Formula; Space group; Case; Theory; Remark; Vacancy–solute binding energy, positive for attraction [eV]
RuAl; Pm-3m; Pt migration by the vacancy mechanism, on Al's site, paired with a vacancy of Al; PBEsol on r²SCAN geometries; "not checked against measurements; a lower, disordered structure isn't counted; a structure wasn't relaxed in its final electronic state; the vacancy wasn't relaxed in its final electronic state"; 0.62
titanium nitride; No. 225; platinum diffusion via vacancies, substituting for N, as a complex with a vacant N site; PBEsol on r²SCAN geometries; not checked against measurements; 0.05
nickel monoaluminide; No. 221; silver diffusion via vacancies, substituting for Al, as a complex with a vacant Al site; r2SCAN; not checked against measurements; 0.26
titanium disilicide; No. 70; gallium diffusion via vacancies, Si-site substitutional–vacancy pair, vacancy also on the Si site, a shortest and c longest axis; RPBE on r²SCAN geometries; not checked against measurements; 0.12